First-principles data

crystal, case, theory, remark, passivation reaction energy (negative if exothermic) exchanging atoms with orthorhombic S8 and grey As (Fermi level at mid-gap of In0.5Ga0.5As) [eV]
"As dangling bond (backed by one Al, one Ga and one In) with S in place of the As near the interface of Al2O3 on As-terminated In0.5Ga0.5As(001)", "1.1 Å beneath the top (001) surface of In₀.₅Ga₀.₅As, As-terminated, in contact with Al₂O₃, interface 1", DFT-HSE06, one site in one model; not checked against measurements, -1.24